{"formula": "Cu2AgInTiSe4", "sg": "#111", "xc": "TPSS", "remark": "doubtful", "hole effective mass (harmonic mean over directions) [mₑ]": 1.043}
{"formula": "K2CAs2", "sg": "#12", "xc": "optB88-vdW", "hole effective mass (harmonic mean over directions) [mₑ]": 1.001}
{"formula": "Pb2Lu2ZnW2O12", "sg": "#148", "xc": "DFT-PBEsol", "hole effective mass (harmonic mean over directions) [mₑ]": 0.966}
{"formula": "C20H12Cl2N4O4", "sg": "Cc", "xc": "MVS", "hole effective mass (harmonic mean over directions) [mₑ]": 6.031}